First-principles data

GaAl3P4 (Pmm2), under biaxial strain of +0.75% in the (100) plane / DD-RSH-CAM / calculated direct gap E_g,dir: 2.319 eV